{"formula": "Ru in place of Ni at the Σ = 9 (221) symmetric tilt grain boundary (tilt axis [1-10]) in CsCl-type NiAl", "case": "one impurity atom per 0.74 nm²", "xc": "PBEsol", "remark": "not checked against measurements; the cut leaves faces that lie above the crystal's plain ones", "effect of solute on work of separation, per solute atom, Rice-Wang (positive = cohesion-enhancing, negative = embrittling), without solute rearrangement to other surface sites [eV]": 0.52}
{"formula": "interfacial P in the Ir(111)/SiO2(0001) coincidence interface (crystalline SiO2, α-quartz structure, O-terminated)", "case": "one solute per 0.83 nm² of interface, lattice-matched at 13:4 surface cells with a 13.9° twist, mismatch strain of -0.4% and -0.4% taken up by SiO2", "xc": "RPBE", "remark": "the same calculation in r2SCAN missed its lab check; an idealized interface, with no sites tried inside the SiO2; the partner has distorted; the fracture surfaces are metastable; the bare oxygen-rich face may have a lower form", "solute-induced change in the work of separation per solute atom in the Rice-Wang model, solute on the Ir side after fracture (negative = embrittling) [eV]": 0.08}
{"formula": "C at the Σ17(410)[001] STGB in fcc Cu", "case": "one impurity atom per 0.79 nm²", "xc": "RPBE", "remark": "only its sign in r2SCAN was checked against measurements", "Rice-Wang ΔW_sep per solute, most favorable free-surface site on either side of the fracture (< 0 embrittling) [eV]": -0.10}
{"formula": "interstitial F at the coincidence interface of Al-terminated θ-CuAl2(001) with two sheets of graphene", "case": "one solute atom per 1.08 nm², matched at 3:20 surface cells, rotated by 15°, graphene strained by 3.5% and -0.4%", "xc": "rev-vdW-DF2", "remark": "the same calculation in r2SCAN missed its lab check; an idealized interface, with no sites tried inside the graphene", "Rice-Wang work-of-separation change ΔW_sep per segregated atom ending up on the exposed graphene (positive if strengthening) [eV]": 3.29}
{"formula": "S substituting for Ti at the coincidence interface of C54 TiSi2(001) with Ti-terminated TiN(111)", "case": "1 solute atom/1.38 nm², supercell matching 7:19 surface cells, rotation θ = 4.2°, ε(TiN) = -3.1%, -3.6%, with a < b < c", "xc": "PBEsol", "remark": "the same calculation in r2SCAN missed its lab check; an idealized interface, with no sites tried inside the TiN; the host has moments that may be an artifact; the interface was relaxed in a higher electronic state; the conductor would break within itself first", "Rice-Wang change in work of separation per solute atom, solute on the TiSi2 fracture surface (negative if embrittling) [eV]": -1.33}
{"formula": "RuAl (CsCl prototype), Σ5 (310)[001] symmetric tilt GB, Co on Ru site", "case": "one impurity atom per 0.84 nm²", "xc": "r2SCAN", "remark": "not checked against measurements; the host has moments that may be an artifact", "Rice-Wang ΔW_sep per solute, most favorable free-surface site on either side of the fracture (< 0 embrittling) [eV]": -0.61, "Δ(2γ_int), solute at its most stable site on either fracture surface [J m-2]": -0.12, "free surface segregation energy E_seg (bulk RuAl substitutional reference, solute in its lowest-energy site on either fracture surface, exothermic negative) [eV]": -0.75}
{"formula": "Cl substituting for W at the coincidence interface of tetragonal WSi2(110) with N-terminated TiN(111)", "case": "one solute atom per 0.71 nm², matched at 4:9 surface cells, rotated by 0.2°, TiN strained by 1.2% and 0.4%", "xc": "r2SCAN", "remark": "this method missed its lab check; an idealized interface, with no sites tried inside the TiN", "Rice-Wang change in work of separation per solute atom, solute on the WSi2 fracture surface (negative if embrittling) [eV]": -6.06, "solute effect on work of separation, ΔW_sep per unit area, solute on the WSi2 cleavage surface [J m-2]": -1.37}
{"formula": "IrAl (CsCl prototype), Σ3 (112)[1-10] symmetric tilt grain boundary, Cl on Ir site", "case": "one impurity atom per 0.88 nm²", "xc": "r2SCAN", "remark": "not checked against measurements", "effect of solute on work of separation, per solute atom, Rice-Wang (positive = cohesion-enhancing, negative = embrittling), without solute rearrangement to other surface sites [eV]": -5.13, "change in work of separation per unit area (solute left in its as-cleaved position) [J m-2]": -0.94, "FS segregation energy of the solute from a substitutional site in bulk IrAl, solute remaining at the site exposed by cleavage (negative = bound) [eV]": -6.65}
{"formula": "Cl at the Σ7 (321)[-111] symmetric tilt grain boundary in bcc Mo", "case": "one solute atom per 0.93 nm²", "xc": "r2SCAN", "remark": "only its sign was checked against measurements", "effect of solute on work of separation, per solute atom, Rice-Wang (positive = cohesion-enhancing, negative = embrittling), without solute rearrangement to other surface sites [eV]": -3.94, "change in work of separation per unit area (solute left in its as-cleaved position) [J m-2]": -0.68}
{"formula": "F at the coincidence interface of Mo(110) with TiN(001)", "case": "one solute atom per 0.84 nm², matched at 12:10 surface cells, rotated by 26.2°, TiN strained by -1.9% and -4.1%", "xc": "PBEsol", "remark": "the same calculation in r2SCAN missed its lab check; an idealized interface, with no sites tried inside the TiN; the fracture surfaces are metastable", "solute-induced change in the work of separation per solute atom in the Rice-Wang model, solute on the Mo side after fracture (negative = embrittling) [eV]": -2.63}
{"formula": "Al replacing Si at the Σ11 (113)[1-10] STGB in fluorite-structure CoSi2", "case": "one impurity atom per 0.94 nm²", "xc": "RPBE", "remark": "not checked against measurements; the fracture surfaces are metastable", "effect of solute on work of separation, per solute atom, Rice-Wang (positive = cohesion-enhancing, negative = embrittling), without solute rearrangement to other surface sites [eV]": 0.40}
{"formula": "hcp Ru (10-12)[1-210] symmetric tilt grain boundary containing Sn", "case": "one impurity atom per 0.69 nm²", "xc": "PBEsol", "remark": "only its sign in r2SCAN was checked against measurements", "effect of solute on work of separation, per solute atom, Rice-Wang (positive = cohesion-enhancing, negative = embrittling), without solute rearrangement to other surface sites [eV]": -0.95}